## monoclinic KMn3O6 (space group C2/m)
r²SCAN results
remark: the magnetic order is undecided
magnetic moment per atom: 0.00 Bohr magnetons per atom

## rhombohedral La2Ni9B6 (space group R-3m)
GGA-PBE results
magnetic moment per atom: 0.00 Bohr magnetons per atom

## elpasolite Rb2NaCoF6
r2SCAN+U results
magnetic moment per atom: 0.00 Bohr magnetons per atom

## V3OS (space group Cmcm)
GGA-PBE results
magnetic moment per atom: 0.00 Bohr magnetons per atom

## anatase HfO2
GGA-PBE results
magnetic moment per atom: 0.00 Bohr magnetons per atom

## Pb2ThO4 (space group I4/mmm)
r2SCAN+rVV10 results
magnetic moment per atom: 0.00 Bohr magnetons per atom

## orthorhombic BaYCuS3 (space group Cmcm)
r2SCAN+rVV10 results
magnetic moment per atom: 0.00 Bohr magnetons per atom

## orthorhombic CsCuTiSe3 (space group Cmc2_1)
r²SCAN results
magnetic moment per atom: 0.00 Bohr magnetons per atom

## rhombohedral Na3Mn2Sb3O12 (space group R3)
r2SCAN+U results
remark: the magnetic order is undecided
magnetic moment per atom: 0.10 Bohr magnetons per atom

## hexagonal Sr2Ir3Ga (space group P6_3/mmc)
r²SCAN results
magnetic moment per atom: 0.00 Bohr magnetons per atom

## orthorhombic Sr2Ru2GeN (space group Immm)
r²SCAN results
magnetic moment per atom: 0.00 Bohr magnetons per atom

## orthorhombic ScCoC2 (space group Amm2)
r²SCAN results
magnetic moment per atom: 0.00 Bohr magnetons per atom

## La2TiVO6 (space group R-3)
r2SCAN+U results
magnetic moment per atom: 0.00 Bohr magnetons per atom

## Li5AsS4Br2 (space group Amm2)
HSE06 results
magnetic moment per atom: 0.00 Bohr magnetons per atom

## orthorhombic NaLiWO4 (space group I2_12_12_1)
r²SCAN results
magnetic moment per atom: 0.00 Bohr magnetons per atom

## orthorhombic K4ScCr2F12 (space group Fdd2)
r2SCAN+U results
magnetic moment per atom: 0.00 Bohr magnetons per atom